Calculations on Si-Si bond scission by OH⁻(aq) at the SiH$_{2}$-SiH$_{2}$ unit of cyclo-SiH$_{2}$(SiH$_{2}$)$_{4}$ (a molecular model of a-Si) (associative attack at 1 molar etchant, with 3 more water molecules included explicitly) with DLPNO-CCSD(T)/CBS//B3LYP-D4 plus ωB97M-V/SMD solvation (remark: this method missed its lab check) yield a ΔG of the reactant complex vs. separated reactants (25 °C) of 36.6 kJ/mol, a G$_{rel}$ of the 1st TS (forming Si–O bond, 25 °C, zero at separated reactants) of 51.0 kJ/mol, a free energy of intermediate 1 (adduct) at 25 °C with respect to the separated reactants of 31.6 kJ/mol, a Gibbs energy change from the separated reactants to transition state 2 (Si–Si bond scission) at 25 °C of 57.8 kJ/mol, a Gibbs free energy change at 25 °C from the separated reactants to the second intermediate, with the bond broken and a new group bonded to the central atom of 20.8 kJ/mol and a free energy of the third activated complex (H transfer) relative to the sum of the individual reactant free energies at 25 °C of 29.3 kJ/mol.

Calculations on the [Y(C$_{2}$H$_{7}$O$_{7}$P$_{2}$)(H$_{2}$O)$_{6}$]²⁺ complex in water (square antiprismatic, singlet, ligand bound by 2 phosphoryl O, protonated at alcohol O and phosphoryl O ×3; ligand, in any protonation state: 1-hydroxyethane-1,1-diphosphonate) with B3LYP-D4/C-PCM with 12 explicit outer waters yield a mean Y–O_phosphoryl distance of 2.295 Å, an average Y–OH₂ bond length of 2.444 Å, a number of H-bonds donated by the solute to the outer waters of 13 and a n$_{HB}$ accepted from outer-shell waters of 7.

Calculations on polar orthorhombic (Pca21) ZrO$_{2}$ with Y on 6.25% of the cation sites and Nb on 6.25% of the cation sites (epitaxial constraint: polar phase (001), biaxial strain +2%, orientation of lowest energy for this phase, 1 SQS, Zr$_{28}$Y$_{2}$Nb$_{2}$O$_{64}$) with r2SCAN (remark: not checked against measurements) yield a total energy relative to the ferroelectric orthorhombic (Pca2_1) film of -10.5 meV per formula unit.

With HSE06 ΔSCF on r²SCAN+rVV10 geometries, we obtain for a surface Zn atom (bonded to 4 O; 1.3 Å below the adsorbate-free surface's top heavy atom; one of 3 alike) beside intact adsorbed Mo(CO)6 on hydroxylated wurtzite ZnO(0001), with 5.6 bridging OH per nm² (coverage 0.92 per nm²) (remark: its lab check passed, but had no case like this; the slab has an unscreened polarization field; the slab's own field lowers the top's lines by roughly 0.2 eV against the substrate's; a bond of the surface opens) a Zn 2p3/2 binding energy shift relative to the substrate peak of 0.43 eV.

Calculations on iridium at the cadmium position (Ir$_\text{Cd}$) in wurtzite CdS with r²SCAN+rVV10 with HSE06 band edges yield a no-phonon line energy for electron trapping by the defect in charge state +1 of 1.15 eV, a relaxation energy for electron capture in charge state +1 of 0.39 eV, an average phonon energy for electron capture in charge state +1 of 31 meV, a lower bound to the Huang-Rhys S factor for electron capture at a centre in charge state +1 of 12.7, a classical energy barrier to non-radiative electron capture by the defect in charge state +1 of 0.38 eV and an emission FWHM at 300 K for electron capture in charge state +1 of 0.35 eV.

Calculations on an O atom (bonded to 2 Ge at 1.72 to 1.81 Å with an angle of 117°; 2.5 Å from the defect's centre; 3.2 Å into the amorphous GeO2 from the interface) at an O dangling bond (backed by one Ge) (charge -1; 4.4 Å into the amorphous GeO2 from the interface) in a stack of GeO$_{2}$ on (001) germanium (model 2) with HSE06 ΔSCF (remark: atoms' shifts narrowly missed their lab check; one small model of the interface) yield an E$_{B}$ − ⟨E$_{B}$⟩ for O 1s (average taken inside the amorphous GeO$_{2}$ without the defect) of -1.63 eV.

With RPBE on rescaled rev-vdW-DF2 geometries, we obtain for H_Si in IrSi(011) (Si termination, depth 2.7 Å) (indexed with b < a < c) (remark: the same calculation in rev-vdW-DF2 missed its lab check on pure metals; reference state: a whole plane shifted sideways, so it may depend on the slab's size) an energy of the impurity at this site relative to the same kind of site 4.5 Å deep (negative means more stable here) of 0.05 eV.

With PBEsol on HSE06 geometries, we obtain for manganese at the aluminum position (Mn$_\text{Al}$) in wurtzite AlN in P6$_{3}$mc, hexagonal (charge +1, spin 3/2, about Cs symmetry, nucleus: Al with 4 N at 1.87 to 1.93 Å, 3.15 Å from the atom with the most spin, mean of 2 alike) a ²⁷Al quadrupolar coupling constant of 4.17 MHz and a spin density integrated over the atom's Voronoi cell of 0.013 electrons.

Calculations on WCl$_{5}$ + SiHCl → W(SiHCl$_{2}$)Cl$_{4}$ (insertion, gas phase) with collision theory for hard spheres 5 Å across (remark: not checked against measurements; no saddle was found, and the real rate may be far lower; may be far slower at low pressure) yield a log10 k$_{∞}$ at 100 °C (upper limit, k$_{∞}$ in cm³ molecule⁻¹ s⁻¹) of -9.5, a log10 k$_{∞}$ at 200 °C (upper limit, k$_{∞}$ in cm³ molecule⁻¹ s⁻¹) of -9.5, a log10 k$_{∞}$ at 300 °C (upper limit, k$_{∞}$ in cm³ molecule⁻¹ s⁻¹) of -9.4 and a log10 k$_{∞}$ at 400 °C (upper limit, k$_{∞}$ in cm³ molecule⁻¹ s⁻¹) of -9.4.

Calculations on hydrogen at an interstitial site near the junction of orthorhombic-phase Hf$_{0.5}$Zr$_{0.5}$O$_{2}$(100) and amorphous SiO$_{2}$ (6.2 Å into the orthorhombic Hf0.5Zr0.5O2 from interface 2, bonded to 1 O at charge +1, bonded to 1 Hf + 1 Zr at charge -1, Fermi level at the VBM of orthorhombic Hf0.5Zr0.5O2, against H2 molecules) with r2SCAN (remark: one site in one model; not checked against measurements) yield a formation energy (q = -1) of 4.17 eV.

With ωB97M-V//r²SCAN+rVV10, we obtain for InMe3 adsorbed on GaN(0001), with three F for every four top Ga atoms (coverage 0.95 per nm², reacted: split into InC2H6 (on F and Ga) and CH3 (on Ga), 1 In-C bond opened) (remark: not checked against measurements; the slab has an unscreened polarization field) an adsorption energy with surface reaction, referenced to the gas-phase molecule (exothermic negative) of -3.66 eV.

With TASK, we obtain for the V_GaH_2 complex near the Al$_{2}$SiO$_{5}$/GaN(0001) interface (interface 1 (Al$_{2}$SiO$_{5}$ on Ga-polar GaN(0001)), 3.5 Å into the GaN) (remark: one site in one model; a metastable level in HSE06; includes a wider rearrangement of the stack; an unsure charge correction; the same calculation in HSE06 missed its lab check) a thermodynamic charge-state transition energy (+3/+2) from the valence band top of GaN of 1.44 eV.

With LAK on r²SCAN geometries, we obtain for an O atom (bonded to 2 In and 2 Zn; 3.50 Å from the defect) at an O vacancy (charge +2; the missing O was bonded to 1 In, 1 Ga and 1 Zn; nearest metals Ga at 2.2 Å, In at 2.5 Å, Zn at 2.6 Å, In at 3.1 Å and Ga at 3.5 Å) in amorphous 3:2:1 indium-gallium-zinc oxide (remark: such values missed their lab check; a learned potential made the glass) a C_Q (e²qQ/h) of ¹⁷O of 2.39 MHz.

Calculations on the etch step (*Si)2(*SiCl)Si• + Cl2(g) → (*Si)2(*SiCl)SiCl + Cl(g) (the dangling bond taking Cl from Cl2) on Si(100)-(2×1):Cl with one Cl per dimer atom (in-plane cell area of 1.18 nm²) with RPBE//r²SCAN+rVV10 (remark: not checked against measurements; a state is metallic, and so sensitive to the k-mesh; the by-product is still bonded) yield a desorption energy of the gas-phase product of 0.50 eV.

Calculations on N on O's site in rhombohedral LaAlO3 in R-3c (net spin 2 μB at charge +1 and 1 μB at charge 0) with HSE06 (remark: one charge is never the lowest (negative U); the spin is unsure; such energies were too low in their lab check) yield a vertical emission energy for radiative electron capture at charge state +1 of 3.12 eV, a vertical optical transition energy for electron ionization at q = 0 of 5.16 eV, a photon energy of vertical emission on hole capture at charge 0, if radiative of 0.30 eV and a vertical photoionisation energy for hole release from charge state +1 of 2.34 eV.

With RPBE on r²SCAN geometries, we obtain for tin at the tantalum position (Sn$_\text{Ta}$) in NTa in P$\bar{6}$2m, hexagonal (most favorable crystallographically distinct site) (remark: not checked against measurements; may not be converged with the cell's size) a Sn impurity formation energy, referenced to bulk Sn and bulk Ta of 3.87 eV.